Formula & Symmetry & Method & Result \\
\hline
Co₄ZrHf₂Si₄ & Immm & r2SCAN & DOS at EF with SOC 0.43 per eV per atom; cohesive energy Ec including the spin-orbit interaction 5.74 eV atom⁻¹ \\
Ba₉Sb₃N₂ & P3̄m1 & r2SCAN+rVV10 & DOS at EF with SOC 0.49 per eV per atom \\
InPtPdLa & P6₃mc & r2SCAN & DOS at EF with SOC 0.49 per eV per atom \\
scandium monotelluride & P4/nmm & r2SCAN+rVV10 & DOS at EF with SOC 0.61 per eV per atom \\
Ba3Au4Al2 & C2/m & r2SCAN & DOS at EF with SOC 0.49 per eV per atom \\
B2 PtSc & - & r2SCAN & DOS at EF with SOC 0.51 per eV per atom; cohesive energy Ec including the spin-orbit interaction 5.86 eV atom⁻¹ \\
NpAg₂NaCl₈ & P1̄ & r2SCAN+rVV10 & DOS at EF with SOC 0.31 per eV per atom \\
Sc₆MgTe₈ & Fm3̄m & r2SCAN+rVV10 & DOS at EF with SOC 0.41 per eV per atom \\